{"formula": "B-tantalum pentoxide", "case": "potassium at the tantalum position", "xc": "r²SCAN", "remark": "the spin is unsure; this charge state isn't settled", "m_loc(K), q = +1, PAW-sphere projection [μB]": 0.00, "m_loc(K), q = -1, PAW-sphere projection [μB]": 0.00}